First-principles data

compound	space group	method	remark	net magnetization [μB/atom]
V2NbGaO8	Cm	HSE06	the magnetic order is undecided	0.17
In4Ba5Te4S7	Imm2	r2SCAN	-	0.00
Ruddlesden-Popper distrontium titanate	I4/mmm	PBE0	-	0.00
GaZr6N4	Cmcm	r2SCAN	-	0.00